yttrium bismuth selenide (Y$_{5}$Bi$_{4}$Se) (space group I4/m), (100) face, film thickness 14.5 Å / vdW-DF-cx (remark: doubtful: it includes the strain energy of another functional's geometry) / surface energy 0.96 J/m²
Cs$_{2}$MoO$_{2}$S$_{2}$ (space group C2/c), (001) face, film thickness 13.1 Å / rSCAN (remark: doubtful: it includes the strain energy of another functional's geometry) / surface energy 0.13 J/m²
double perovskite strontium yttrium tantalate, (010) face, film thickness 8.8 Å / HSE06 / surface energy 1.17 J/m²
WCr intermetallic (space group Pm$\bar{3}$m), (110) face, film thickness 8.5 Å / HSE06 (remark: doubtful: it includes the strain energy of another functional's geometry) / surface energy 3.91 J/m²
V$_{8}$Mo$_{3}$ intermetallic (space group C2/m), (100) face, film thickness 10.7 Å / HSE06 (remark: doubtful: it includes the strain energy of another functional's geometry) / surface energy 2.99 J/m²
beryllium zinc sulfide (BeZn$_{4}$S$_{5}$) (space group I$\bar{4}$m2), (100) face, film thickness 7.4 Å / r2SCAN (remark: doubtful: it includes the strain energy of another functional's geometry) / surface energy 0.55 J/m²
ordered In$_{0.5}$Ga$_{0.5}$P (space group Pmc2$_{1}$), (110) face, film thickness 10.3 Å / HSE06 / surface energy 0.62 J/m²
Fe$_{4}$Co$_{3}$Pd intermetallic (space group I4/mmm), (100) face, film thickness 5.8 Å / r2SCAN / surface energy 2.24 J/m²